Simulation summary

Sr2AgO2Br (space group R-3m) by r2SCAN → static k value 7
LaPtGe2Si (space group I4mm) by PBEsol (remark: without LO-TO splitting) → highest phonon wavenumber at q = 0 (without LO–TO splitting) 371 cm-1
Mg3Cd2HgSe6 (space group P3m1) by r2SCAN → lowest zone-centre optic mode frequency (negative when imaginary) 20.48 cm-1, lattice thermal conductivity at 300 K, averaged over x, y and z 2.888 W m-1 K-1, lattice thermal conductivity perpendicular to the c axis at 300 K 3.740 W m-1 K-1, isotopically pure lattice thermal conductivity κ_pure at 300 K, averaged over x, y and z 3.006 W m-1 K-1
ZrVSn intermetallic (space group No. 139) by HSE03 → V/N 19 Å³ per atom